Simulation summary

1. Co7Fe9 (space group Pm-3m), (1 1 1) facet, terminated by Fe (out of 4 Fe) over FeCo3: r²SCAN vacuum work function 4.2 eV